Computed values

| Formula | Space group | System | Theory | Density of states within about 0.4 eV of the Fermi level [states/eV per atom] |
|---|---|---|---|---|
| TiNb₃CN₃ | Pm3̄m | phosphorus incorporated on the carbon sublattice, substituted fraction x = 1/4 | HSE | 0.324 |
| Cu₁₃Zn₃ | P6̄m2 | gallium incorporated on the zinc sublattice (site 1 of 2), substituted fraction x = 1/9 | HSEsol | 0.219 |